Simulation summary

- TaCoNiTi in F-43m: LDA (remark: doubtful) average volume per atom 13 Å³/atom